DFT results

optB88-vdW//rev-vdW-DF2 gives the reaction MoCp(CO)* → Mo(Cp)* + CO* on Mo(110) (remark: the same calculation in rev-vdW-DF2 missed its lab check; close to its periodic image, so may depend on the cell's size) an activation barrier relative to the adsorbed reactant of 0.87 eV.
RPBE//rev-vdW-DF2 predicts that the dissociation of adsorbed CH3CHO into adsorbed CH3CO and H on Ru(10-15) has an activation barrier relative to the adsorbed reactant of 0.08 eV and a transition-state energy referenced to the vapour-phase reactant of -0.80 eV.